DFT results

When the crystalline MoNi/HfSiO4 interface is calculated with r²SCAN (remark: a learned potential made the glass; this method failed its lab check), the effective work function is 4.582 eV.
When the crystalline NbZn/ZrO2 interface, interfacial oxygen 7 nm⁻² is calculated with r²SCAN (remark: a learned potential made the glass; this method failed its lab check), the effective work function is 4.005 eV.
We ran r²SCAN on the Al3Os/HfO2 interface (remark: a learned potential made the glass; this method failed a lab check: effective work function on HfO₂) and found that its effective work function is 3.541 eV.
We ran r²SCAN on the crystalline NbRu/ZrO2 interface (remark: a learned potential made the glass; this method failed its lab check) and found that its effective work function is 4.026 eV.